Simulation summary

We ran HSE on orthorhombic Ba2NaO3 [Immm] and found that its density of states N(E) averaged over approximately E_F ± 0.4 eV is 0.839 states/eV per atom.
We ran GGA-PBEsol on La4Al3PtGe4 [C2] and found that its density of states N(E) averaged over approximately E_F ± 0.4 eV is 0.475 states/eV per atom, its highest Gamma-point phonon wavenumber of the calculated cell is 351.6 cm⁻¹ and its excess enthalpy over a mechanical mixture of I41md LaAlGe and I41md LaPtGe is 7.883 meV per atom.
We ran DFT-LDA on monoclinic GePd2Pt2 [Pm] and found that its density of states N(E) averaged over approximately E_F ± 0.4 eV is 0.596 states/eV per atom.
When cubic AuCaSb [F-43m] is calculated with r2SCAN-L, the density of states N(E) averaged over approximately E_F ± 0.4 eV is 0.087 states/eV per atom.
When hexagonal CuInY [P-62m] is calculated with r²SCAN, the density of states N(E) averaged over approximately E_F ± 0.4 eV is 0.471 states/eV per atom.
When tetragonal tantalum digermanide [I4/mcm] is calculated with r²SCAN, the density of states N(E) averaged over approximately E_F ± 0.4 eV is 0.541 states/eV per atom, the Drude plasma energy ħω_p averaged over directions is 5.099 eV, the intraband plasma energy for polarisation parallel to the basal plane is 4.780 eV, the free-carrier plasma energy in the c direction is 5.682 eV, the mean ρ_0 × λ over crystal directions is 11.19 10⁻¹⁶ Ω m² and the in-plane ρ_0 × λ (⊥ c) is 12.13 10⁻¹⁶ Ω m².
When monoclinic GaIn2P3Y6 [C2/m] (+1% biaxial strain in the (010) plane) is calculated with HSE, the density of states N(E) averaged over approximately E_F ± 0.4 eV is 0.379 states/eV per atom, the ΔE vs. the undeformed cell is 2.139 meV per atom and the average in-plane normal stress (+ tensile, − compressive) is 1.279 GPa.
When orthorhombic B2Cr2In [Cmmm] is calculated with vdW-DF, the density of states N(E) averaged over approximately E_F ± 0.4 eV is 0.757 states/eV per atom.
When tetragonal Ag4PdPt4 [I4/mmm] is calculated with r²SCAN, the density of states N(E) averaged over approximately E_F ± 0.4 eV is 0.695 states/eV per atom, the highest Gamma-point phonon wavenumber of the calculated cell is 177.1 cm⁻¹ and the excess enthalpy over a mechanical mixture of I4/mmm Pd5Ag4 and I4/mmm Pt5Ag4 is 7.698 meV per atom.
When orthorhombic cobalt digermanide [Cmce] (-1.5% biaxial strain in the (001) plane) is calculated with OFR2, the density of states N(E) averaged over approximately E_F ± 0.4 eV is 0.414 states/eV per atom.
When Cr3Si-type Nb3Pt is calculated with SCAN, the density of states N(E) averaged over approximately E_F ± 0.4 eV is 1.055 states/eV per atom.
When tetragonal N2NbZr [P4/mmm] is calculated with LAK, the density of states N(E) averaged over approximately E_F ± 0.4 eV is 0.468 states/eV per atom.
When orthorhombic Co2LaSb2 [Fmmm] is calculated with PBEsol+SOC, the density of states N(E) averaged over approximately E_F ± 0.4 eV is 0.741 states/eV per atom, the largest single-site spin moment (m_max) is 0.864 μ_B and the largest orbital moment magnitude on any atom is 0.080 μ_B.
When Mg2CdSc6In3 [C2/m] (-1.2% biaxial strain in the (100) plane) is calculated with HISS, the density of states N(E) averaged over approximately E_F ± 0.4 eV is 0.466 states/eV per atom, the ΔE vs. the undeformed cell is 2.870 meV per atom and the average in-plane normal stress (+ tensile, − compressive) is -1.721 GPa.
When NbMoSi4C6 [Pmm2] is calculated with DFT-LDA, the density of states N(E) averaged over approximately E_F ± 0.4 eV is 0.304 states/eV per atom.
When monoclinic Al2Co4Nb3Ni2Ti [Cm] is calculated with r²SCAN, the density of states N(E) averaged over approximately E_F ± 0.4 eV is 0.838 states/eV per atom and the highest Gamma-point phonon wavenumber of the calculated cell is 410.0 cm⁻¹.